crystal & symmetry & system & theory & result \\
\hline
monoclinic Cd$_2$YBiO$_4$Br$_2$ & Pm & - & MACE-MPA-0 (machine-learned potential) & volume 22.5 Å³ per atom \\
orthorhombic HfZrCN & Pmn2$_1$ & C$_\text{i}^{×}$ center, 32 atoms per supercell & DFT-PBE & mean density of states in a window of roughly ±0.4 eV centred on E$_F$ 0.274 states/eV per atom \\
tetragonal ZrOS (100) & - & thickness t = 14.4 Å & PBEsol0 & electron affinity 4.16 eV \\
monoclinic In$_5$GaAs$_6$ (010) & Cm & thickness t = 13.0 Å & DFT-PBE & calculated lowest direct bandgap 0.481 eV \\
orthorhombic Co$_2$Ni$_3$ & Immm & - & DFT (LDA) & net spin moment 0.99 μB per atom \\
MgAl2O4 spinel & Fd-3m & - & DFT (LDA) & calculated largest E$_g$ near the Fermi energy 5.518 eV; calculated occupied-unoccupied gap 5.518 eV \\
monoclinic TiNbVTaO$_8$ & Pm & - & MACE-MPA-0 (machine-learned potential) & volume 11.7 Å³ per atom \\
Li2AuAlAs2 & R3m & Cd dopant on a Li site (Cd_Li) (10-fold site), x_Cd = 12.5% & DFT-PBEsol & a 4.320 Å; average distance from the impurity site to the 10 nearest atoms 2.990 Å; volume change per atom 3.499 % \\